First-principles data

HSE06 ΔSCF on r2SCAN+rVV10 geometries run on hydroxylated m-HfO₂(001) at a bridging OH coverage of 7.6 nm⁻², Hf atom (bonded to 3 N and 2 C, and to 2 O of the surface) of intact adsorbed HfCp(NMe2)3, coverage = 0.95/nm2 (remark: its lab check passed, but had no case like this; partly dissociated, with a bond stretched by over 18%; its calibration, in a metal, may not carry over; at best metastable, as a reacted form is lower; less sure for a transition metal in a compound) finished: binding energy E_b of the hafnium 4f7/2 level with respect to the vacuum level of the surface without adsorbates (calibrated to one measured line) = 20.71 eV
HSE06 on r2SCAN geometries run on amorphous phase of InGaZnO₄ (3 K/ps quench), Ga atom (bonded to 4 O; 2.72 Å from the defect) at an O vacancy (charge +2; the missing O was bonded to 3 Ga; nearest metals Ga at 1.6 Å, Ga at 2.1 Å, Ga at 2.7 Å, Ga at 2.7 Å and In at 3.2 Å) (remark: such values missed their lab check; a learned potential made the glass; includes a lasting rearrangement of the glass) finished: C_Q(⁷¹Ga) = -10.7 MHz
r2SCAN run on Mo₂C (dimolybdenum carbide) [Pbcn, No. 60], interstitial sodium (Naᵢ) diffusion, setting with a shortest and b longest finished: Q_B(Na, TS) from Bader charge analysis = 0.70 e, μ(Na) at the transition state = 0 μB, saddle-point relaxation volume = 15.7 Å³, d_min(Na-Mo) at the TS = 2.24 Å, d_min(Na-C) at the TS = 2.46 Å
one-shot HSE06 on r2SCAN+rVV10 orbitals and geometries run on free-standing (110)-cut membrane of rutile-structured TiO₂ (P42/mnm) comprising 6 cationic layers, 2×1 in-plane supercell, bare slab, 2 La replacing Ti plus 1 O vacancy in a 38 Å² cell, dopants in the film's middle layers (remark: not checked against measurements; one-shot gaps come out too wide in this compound; the k-mesh can miss a band edge) finished: EA (higher-vacuum-level surface) = 4.81 eV, depth of the conduction band minimum below the lower of the two surface vacuum levels = 4.28 eV, computed band-gap energy (counting any surface states) = 3.8 eV
HSE06 on r2SCAN+rVV10 geometries run on AlN in the flat-layer P6_3/mmc-type hexagonal structure (planarity imposed), with In on 16.7% and Y on 16.7% of cation sites, fully relaxed, single Al₃₂In₈Y₈N₄₈ SQS (remark: not checked against measurements) finished: energy above the wurtzite phase = 257.5 meV per formula unit
r2SCAN+rVV10 run on cation-codoped polar orthorhombic HfO₂ containing Ba (3.12% of cation sites) and Mo (3.12% of cation sites), σ = 0, one Hf₃₀BaMoO₆₄ SQS supercell, coherent polarization reversal with polar/spacer layer exchange finished: volume per cation site (TS) = 34.66 Å³, computed band-gap energy (at the transition state) = 2.8 eV
PBEsol run on ZrO₂ (polar orthorhombic Pca2₁) doped with Gd on 12.5% of the cation sublattice and charge-balanced by vacancies on 3.12% of O sites, biaxially strained (+2%) (001) film, single Zr₂₈Gd₄O₆₂ SQS, coherent polarization reversal by exchange of the polar and nonpolar spacer layers (remark: the same calculation in r2SCAN+rVV10 missed its lab check; a more distorted form of the stress-free polar phase is lower; real films switch at far lower fields) finished: forward-switching intrinsic E_c, from the steepest gradient of the energy–polarization path = 5.7 MV/cm, backward-switching intrinsic E_c, from the steepest gradient of the energy–polarization path = 2.6 MV/cm
LAK on r2SCAN geometries run on P63mc phase of AlN incorporating 3.0×10²¹ C atoms per cm³ in place of 6.25% of its Al atoms, neutral dopant array, unrelaxed cell (undoped r2SCAN lattice), site symmetry m, SOC off (remark: not checked against measurements; other states lie between the host-like edges) finished: computed ΔE_g on doping (host-like band edges) = -0.319 eV
rev-vdW-DF2 run on bare WC(0001), ending in W, ordered monolayer of the amine C10H6F17N (R-NH2 → RNH2*, R = 1H,1H,2H,2H-perfluorodecyl), 3.42 molecules per nm², 1 per cell (remark: this kind of calculation missed its lab check; such changes were mostly too negative) finished: work function difference (coated minus uncoated) = -1.34 eV
r2SCAN run on GaAs (gallium arsenide) [F4̄3m, No. 216], Si_Ga at the As core of the perfect 60° dislocation, Burgers vector 1/2⟨110⟩, line along ⟨110⟩, glide plane (111), core structure: glide set, with a 5/7 ring and a single period, one defect per 16.0 Å of line (remark: this method missed its lab check in Si; includes the potential of a charged line, which depends on the cell) finished: defect–dislocation binding energy at E_F = E_V + 0.16 eV, positive for attraction = 0.52 eV, defect–dislocation binding energy at E_F = E_V + 0.72 eV, positive for attraction = 0.52 eV
r2SCAN run on magnesium and silicon co-doped Al₀.₆₇Sc₀.₃₃N, rocksalt phase, at 4.17% and 4.17% of the cation sites, respectively, fully relaxed, single Al₂₈Sc₁₆Si₂Mg₂N₄₈ SQS (remark: not checked against measurements) finished: a lattice parameter = 4.224 Å
r2SCAN with half a core hole run on amorphous phase of In-Ga-Zn-O with 3:2:1 cation stoichiometry, O atom (neighbours Ga at 1.85 Å (which has 4 O), In at 2.12 Å (5 O), In at 2.25 Å (6 O)), defect-free quenched configuration #8, spectral broadening 1 eV, measured ZnO peak used as the energy calibration standard (remark: such values missed their lab check; a learned potential made the glass) finished: O K-edge absorption onset at a cross section of 0.25 Mb = 531.59 eV, centroid energy of the O K-edge absorption spectrum between 528 and 548 eV = 538.28 eV, 1st peak energy in O K-XANES (of 4 peaks) = 533.8 eV, photon energy of O K-edge absorption peak 2 of 4 = 536.7 eV, O K-edge XANES peak position (peak 3 of 4) = 538.4 eV, position of the 4th of 4 absorption peaks at the O K edge = 544.4 eV
HSE06 on r2SCAN geometries run on amorphous In-Zn-O with In:Zn = 1:5, O atom (bonded to 4 Zn; 3.06 Å from the defect) at interstitial H (charge -1; as H on metal; nearest metals Zn at 1.7 Å, Zn at 1.7 Å, Zn at 2.6 Å, In at 2.6 Å and In at 3.3 Å) (remark: such values missed their lab check; a learned potential made the glass; usually not the lowest form at this charge) finished: oxygen-17 quadrupolar coupling C_Q = -2.57 MHz
RPBE on r2SCAN+rVV10 geometries run on HfN/o-ZrO₂/HfN stack in short circuit ((001)-oriented Pca2_1 film, N-terminated (111) electrodes), 8 cation layers, rock-salt HfN strained to match the film, abrupt interfaces, single domain, polarization referenced to cubic fluorite (remark: not checked against measurements; an electrode reconstructed) finished: electric field across the film thickness (negative when opposing the polarisation) = 0.9 MV/cm
r2SCAN run on HfZrO₄ (HZO) [Pc, No. 7], fluorine–silicon defect pair (FO–SiHf), polar orthorhombic phase, Hf and Zr in alternate (001) planes, charge +1, at a 3-fold site of O, C1 symmetry, local vibrational mode: the highest of 3 finished: fraction of the mode's kinetic energy localized on the defect's Si atom = 0.45, fractional contribution to the kinetic energy of the mode from one oxygen atom located 1.62 Å from the defect silicon = 0.36, fractional contribution to the kinetic energy of the mode from one oxygen atom located 1.64 Å from the defect silicon = 0.12, fractional contribution to the kinetic energy of the mode from one oxygen atom located 1.63 Å from the defect silicon = 0.03
PBEsol ΔSCF on HSE06 geometries run on a-HfO₂-coated a-InGaZnO₄, O atom (bonded to 3 Hf at 2.02 to 2.15 Å; 0.5 Å from the defect's centre; 2.3 Å into the amorphous HfO2 from the interface) at an O vacancy (charge +2; 1.9 Å into the amorphous HfO2 from the interface) in a stack (remark: atoms' shifts narrowly missed their lab check; one small model of the interface; includes a wider rearrangement of the stack; atoms move off their sites; the defect has rebonded away from its first site) finished: O 1s BE shift (reference: mean peak position inside the amorphous HfO₂, defect absent) = 0.40 eV, oxygen 1s chemical shift excluding final-state screening, referred to the average photoemission line inside the amorphous HfO₂ film without the defect = 0.40 eV, O 1s binding energy shift arising from final-state effects, relative to the average line inside the amorphous HfO₂ in the absence of the defect = 0.00 eV
binary-encounter-Bethe (BEB) theory on G0W0 levels//ωB97X-D3(BJ) run on gaseous AlH3(CO), name: carbonyltrihydridoaluminium (remark: not checked against measurements) finished: electron-impact total ionization cross section (TICS) at 100 eV = 6.89 Å², electron-impact total ionization cross section (TICS) at 200 eV = 5.33 Å², electron-impact total ionization cross section (TICS) at 500 eV = 3.08 Å², electron-impact total ionization cross section (TICS) at 1000 eV = 1.86 Å²
PBE0-D3(BJ)/SMD//B3LYP-D4 run on SiH(OH)₂-H + H₂O₂ reaction (Si–H oxidation, aqueous), alternative path (not the lowest found) via multi-step oxidation, 3 extra explicit waters, 1 M etchant (remark: this method missed its lab check) finished: overall free-energy barrier ΔG‡ (25 °C, largest climb from the reactants or any earlier minimum) = 105.8 kJ mol⁻¹
ωB97M-V/SMD//B3LYP-D4 run on wet-chemical oxidation of the Ge-Si bond in native-oxide-capped SiGe (Ge(OSiH₃)(SiH₃)₂-SiH₃ cluster) by aqueous H₂O₂, microsolvated by 3 additional H2O, c(etchant) = 1 mol/L, oxidation in multiple steps (remark: this method missed its lab check; the change with temperature is unreliable; ωB97M-V's barriers for Ge and SiGe are far above those from measured etch rates) finished: log10 of the pseudo-first-order Eyring rate constant per bond in s⁻¹ at 80 °C and 1 mol/L etchant = -3.2
r2SCAN ΔSCF on r2SCAN+rVV10 geometries run on adsorbate-free Mo(110), C atom (in C14H20HfO; bonded to H, 2 C and Hf, and to Mo of the surface) of reacted Hf(MeCp)2Me(OMe) (rearranged), coverage = 0.65/nm2 (remark: its lab check passed, but had no case like this; other products may be lower) finished: C 1s core-level binding energy (CLBE, Fermi-level reference, aligned to one measured peak) = 284.56 eV
HSE06 ΔSCF on r2SCAN geometries run on amorphous Ga-Zn-O with Ga:Zn = 1:1, Ga atom (neighbours O at 1.79, 1.83, 1.86 and 1.86 Å; nearest metal Ga at 3.11 Å), defect-free quenched configuration #6 (remark: not checked against measurements; a learned potential made the glass) finished: gallium 2p core-level binding energy minus its mean value in the film without defects = -0.21 eV
ωB97X-D3(BJ) run on an intermediate of the gas-phase ligand exchange CrO2Cl2 + AlH(CH3)2 → CrH(O)2Cl + Al(CH3)2Cl, singlet, with both the old and the new bonds finished: entropy minus the summed entropies of the isolated reactants, all at 1 bar and 298 K = -162.3 J/(mol K), additional inter-reactant Cr–Al bond distance = 2.98 Å, Mayer bond order (MBO) of the additional Cr–Al bond linking the reactants = 0.19, net charge of the first reactant fragment from Hirshfeld population analysis = -0.10 e
r2SCAN run on amorphous In-Ga oxide (In:Ga = 2:1), In atom (bonded to 5 O at 2.06 to 2.19 Å), defect-free, quenched sample 4 (remark: such values missed their lab check, which had only other elements; a learned potential made the glass) finished: indium-115 quadrupolar coupling C_Q = -156 MHz, electric field gradient asymmetry parameter = 0.36
HSE06 on r2SCAN geometries run on amorphous In-Ga-O with In:Ga = 1:2, O atom (bonded to 1 In and 3 Ga at 1.86 to 2.27 Å), defect-free quenched configuration #4 (remark: such values missed their lab check; a learned potential made the glass) finished: oxygen-17 quadrupolar coupling C_Q = 3.19 MHz